{"formula": "ordered Cs0.5K0.5PbF3", "sg": "I-42m", "xc": "DFT (r2SCAN)", "cell volume per atom [Å^3/atom]": 20.9}
{"formula": "HgCd2O3", "sg": "C2/m", "xc": "DFT (r2SCAN)", "cell volume per atom [Å^3/atom]": 14.2}